First-principles data

When Ga3AgLa2 (P3m1, trigonal) is calculated with r²SCAN, the plasma frequency is 1.59 eV, the rms Fermi velocity is 3.54 ×10⁵ m/s, the resistivity times mean free path is 74.6 ×10⁻¹⁶ Ω m², the lowest plasma frequency is 1.22 eV, the highest plasma frequency is 1.75 eV and the resistivity times mean free path along best axis is 63.3 ×10⁻¹⁶ Ω m².
When Sn2ZnPdCa (I-4m2, tetragonal) is calculated with r²SCAN, the quadrupole coupling size (Zn) is 2.19 MHz, the highest NQR line (Zn) is 0.657 MHz, the field gradient Vzz (Sn) is 6.87 ×10²¹ V/m² and the field gradient's asymmetry (Sn) is 0.06.
In experiments on Se (amorphous), the formation enthalpy is 1.2 kcal/mol, or 0.052 eV/atom (298 K, glassy). We ran r2SCAN+rVV10 on Se (selenium) (Cc, monoclinic) and found that its energy of formation is 0.1 eV/atom.
We ran r2SCAN with spin–orbit coupling on Zn9Co2Sr (I41/amd, tetragonal) and found that its orbital moments (spins along c, Co) is 0.086 μB and its orbital moments (spins along a, Co) is 0.090 μB.